crystal & case & functional & d(Sn–O) at the TS (bond formed) [Å] & d(H–O) at the TS (bond formed) [Å] & d(H–N) at the TS (bond formed) [Å] & R(O-H) in the transition-state geometry, shorter of the two bonds broken [Å] & transition-state interatomic distance of the O–H bond broken in the reaction, larger of two values [Å] & TS bond length of the Sn–N bond that is cleaved [Å] \\
\hline
hydroxylated β-Ga$_2$O$_3$(010) surface (5.8 terminal OH nm⁻², 5.8 bridging OH nm⁻²) & reaction O-Sn(tBu)(NMe2)2* + H2O → O-Sn(tBu)(NMe2)(OH)* + HNMe2 (co-reactant's ligand exchange; following O-H* + Sn(tBu)(NMe2)3 → O-Sn(tBu)(NMe2)2* + HNMe2; the grafted Sn is bonded to one O and one OH of the surface), 1.37 nm² surface cell & r2SCAN+rVV10 & 2.26 & 1.19 & 1.34 & 1.16 & 1.21 & 2.15 \\